First-principles data

La2Au2Ga in P4/mbm, tetragonal by r²SCAN → average Bader charge of La 1.54 e, average Bader charge of Au -1.27 e, average Bader charge of Ga -0.53 e
Tl4MnSc3Se8 in R-3m, rhombohedral by HSE06 → calculated band gap 0.00 eV
Fe2ZrO5 in Cmcm, orthorhombic by HSE06 → calculated band gap 3.68 eV
Rb2F3 in Cmc21, orthorhombic by r²SCAN → n(Rb 4p) per atom summed over filled states 6.0, centroid of the occupied Rb 4p PDOS (E_VBM = 0) -7.71 eV, n(F 2p) per atom summed over filled states 5.6, centroid of the occupied F 2p PDOS (E_VBM = 0) -1.43 eV
Sr2NpO2N2 in I4/mmm, tetragonal by r²SCAN → electron DOS effective mass 4.8 m_0, CB effective density of states at 300 K 2.7e+20 per cm³, energy separation to the next conduction band of the same spin 0.00 eV, effective mass of holes 0.46 m_0, m_dh* 1.6 m_0, VB effective density of states at 300 K 4.9e+19 per cm³
K3Y2PuO6 in C2/m, monoclinic by r²SCAN → effective electron mass along a* 16 m_0, electron effective mass m_e* along the c direction 45 m_0
KVO2(SeO4)·H2O in P21/c by r2SCAN+SOC → spin-orbit-induced spin splitting in the valence band 0.00 meV, spin-splitting parameter α of the valence band 0.00 eV Å, conduction-electron spin splitting 0.00 meV, spin-splitting coefficient α for conduction electrons 0.00 eV Å
SrNiSn3 in I4mm, tetragonal by r²SCAN (remark: metallic, and in good metals electrons carry most of the heat) → carrier thermal conductivity at 300 K according to the Wiedemann–Franz law 35 W/m-K, ratio of bulk modulus to shear modulus 2.26, speed of sound (longitudinal) 3.90 km s⁻¹, transverse speed of sound 2.06 km s⁻¹, average sound velocity 2.30 km s⁻¹, characteristic Debye temperature Θ 236 K, minimum lattice thermal conductivity 0.53 W/m-K
Sn6GeF16 in C2/c, monoclinic by HSE06 → calculated lowest direct bandgap 4.70 eV, calculated E_g (with SOC) 4.69 eV, calculated direct gap E_g,dir with spin-orbit coupling included 4.69 eV
C8H14CaN4O8S2 in P-1 by HSE06 → calculated band gap 4.12 eV
Cs3KAg2F9 in P-3m1, trigonal by r²SCAN → maximum spin moment within an atomic sphere 0.62 μB
AgCu2IrCl8 in P-1, triclinic by r2SCAN+U → Fermi-level density of states g(E_F) in the presence of SOC 0.47 per eV per atom
Ba2MnTeO6 in Fm-3m, cubic by r2SCAN+U → spacing between the uppermost valence band and the next one of like spin 0.85 eV
K2TlCuCl5 in P4/mmm, tetragonal by r2SCAN+rVV10 → Fermi-level density of states g(E_F) in the presence of SOC 0.23 per eV per atom
K2CaSnS4 in I-42m, tetragonal by r2SCAN+rVV10 shifted to the HSE06 gap → optical absorption edge at 1 μm⁻¹ (direct transitions only) 3.64 eV, calculated offset of the absorption onset above the band gap 0.04 eV, optical absorption edge at 10 μm⁻¹ (direct transitions only) 3.97 eV, 589 nm absorption coefficient due to k-conserving transitions 0.00 per μm, ideal solar cell efficiency η (thickness L = 0.5 μm, direct absorption) 0.7 %
RhCu5Au4 in P4/mmm, tetragonal by r²SCAN → relative change in magnetic moment per unit volumetric strain, (dM/M)/(dV/V) 2.86, bulk modulus under hydrostatic loading 165 GPa
CsZnRhF6 in Imma, orthorhombic by r2SCAN shifted to the HSE06 gap → long-wavelength refractive index 1.62, optical dielectric constant 2.61, real part of the complex refractive index at 589 nm 1.64, zero-frequency electronic birefringence Δn(0) 0.046, optical anisotropy Δn (589 nm) 0.066, reciprocal dispersive power 30
La4Sb3O4 in Amm2 by r²SCAN → R(450 nm) 39 %, R(550 nm) 34 %, R(633 nm) 23 %, R(650 nm) 22 %
Ba3Bi2Se6 in C2/m, monoclinic by r2SCAN+rVV10 → centroid of the occupied Se 4p PDOS (E_VBM = 0) -1.39 eV
Li4PtIrO6 in C2, monoclinic by HSE06 → magnitude of the largest Ir magnetic moment within atomic spheres 0.51 μB
NaMnP in P4/nmm, tetragonal by r²SCAN → average Bader charge of Na 0.82 e, average Bader charge of Mn 0.80 e, average Bader charge of P -1.62 e
BaSeS2 in P-421m, tetragonal by r2SCAN+rVV10 → n(Ba 5p) per atom summed over filled states 6.0, centroid of the occupied Ba 5p PDOS (E_VBM = 0) -12.37 eV, n(Se 4p) per atom summed over filled states 4.1, n(S 3p) per atom summed over filled states 4.8, centroid of the occupied S 3p PDOS (E_VBM = 0) -2.42 eV
ZrMnSi2 in Immm, orthorhombic by r²SCAN → bulk modulus 134 GPa
CsInAl2Br8 in R-3, rhombohedral by r2SCAN+rVV10 → formation energy -1.37 eV atom⁻¹